Crystal, Symmetry, Method, Result
BiCl4Ga, #15, r2SCAN+rVV10, nearest neighbours (Bi–Cl) 2.64 Å; nearest neighbours (Ga–Cl) 2.88 Å
InTaSe2, P-6m2, r²SCAN, colour CIELAB (L*) 67; colour CIELAB (a*) 5; colour CIELAB (b*) 5; colour CIELAB (C*) 7
C18H6Br2N2O2, #14, r2SCAN+rVV10, nearest neighbours (C–H) 1.08 Å; nearest neighbours (C–O) 1.21 Å; nearest neighbours (C–N) 1.33 Å; nearest neighbours (C–C) 1.38 Å; nearest neighbours (C–Br) 1.90 Å
CuHf4InN2, #187, r²SCAN, formation energy -1.03 eV/atom
dithallium tritelluride, #9, r2SCAN+rVV10, elastic constant (C11) 38.5 GPa; elastic constant (C12) 16.7 GPa; elastic constant (C13) 17.7 GPa; elastic constant (C22) 34.3 GPa; elastic constant (C23) 15.8 GPa; elastic constant (C33) 30.6 GPa
AgCu5Y6, #65, r²SCAN, permittivity at 633 nm (ε1) -3.2; permittivity at 633 nm (ε2) 5.7
Bi3InSe6, #160, r2SCAN+rVV10, bulk modulus 34 GPa
AgCd2O6Pu, #146, r²SCAN, nearest neighbours (Pu–O) 2.02 Å; nearest neighbours (Cd–O) 2.22 Å; nearest neighbours (Ag–O) 2.30 Å
Nb2Co2InBi, I-42d, r²SCAN, "electrons per atom (filled shells, Nb 4d) 4.3; band centre from the valence band top (filled shells, Nb 4d) -1.94 eV; electrons per atom (filled shells, Co 3d) 7.9; band centre from the valence band top (filled shells, Co 3d) -1.51 eV; electrons per atom (filled shells, In 5s) 1.1; band centre from the valence band top (filled shells, In 5s) -5.99 eV"
NaErS2, R-3m, r²SCAN, nearest neighbours (Er–S) 2.72 Å; nearest neighbours (Na–S) 2.90 Å
Ca2Ga5Sn, #63, r²SCAN, nearest neighbours (Ga–Ga) 2.53 Å; nearest neighbours (Ga–Sn) 2.67 Å; nearest neighbours (Ca–Ga) 3.16 Å; nearest neighbours (Ca–Sn) 3.32 Å
CuO6Sr2Ta, #225, r2SCAN shifted to the HSE06 gap, direct absorption at 589 nm 0.00 per μm; efficiency of an ideal solar cell 0.5 μm thick by direct absorption 11.4 %